Computed values

[revTPSS] TiO2 (anatase) (remark: doubtful: it includes the strain energy of another functional's geometry): relative energy E_rel (reference: C2/m structure) = -11.30 meV/atom